Task: estimate the LDA + Landauer transport result for Mn substituting for Si at the Σ3 (112)[1-10] symmetric tilt grain boundary in fluorite CoSi2 (2.89 solute atoms per nm²) (remark: the same calculation in r2SCAN missed its lab check on pure metals' clean boundaries; what a magnetic solute adds depends strongly on the functional; may not be converged).
Answer: spin-up specific resistance 4.11 fΩ m² and spin-down specific resistance 3.90 fΩ m²

Task: estimate the LDA + Landauer transport result for Ni solute at the fcc Rh Σ3 (112)[11̄0] STGB (substituted for Rh, areal solute concentration 5.65 atoms/nm²) (remark: the same calculation in r2SCAN missed its lab check on pure metals' clean boundaries; the functionals differ widely on the added resistance; what a magnetic solute adds depends strongly on the functional; the functionals differ on the solute's moment; may not be converged; its magnetic state is unsure).
Answer: spin-up specific resistance 0.740 fΩ m² and spin-down specific resistance 0.740 fΩ m²

Q: What does LDA + Landauer transport give for Mn-doped Σ5 (310)[001] symmetric tilt grain boundary in fcc Ir (substituted for Ir, areal solute concentration 4.28 atoms/nm²) (remark: the same calculation in r2SCAN missed its lab check on pure metals' clean boundaries; the solute changed the boundary's structure; what a magnetic solute adds depends strongly on the functional; may not be converged)?
A: The spin-up specific resistance is 1.65 fΩ m² and the spin-down specific resistance is 1.38 fΩ m².

Q: What does r2SCAN + Landauer transport give for Ni substituting for Al at the Σ3 (111)[11̄0] symmetric tilt grain boundary in CsCl-type RuAl (number of solute atoms per unit GB area = 1.62 nm⁻²) (remark: this method missed its lab check on pure metals' clean boundaries; may not be converged; its magnetic state is unsure)?
A: The spin-up specific resistance is 3.62 fΩ m² and the spin-down specific resistance is 3.69 fΩ m².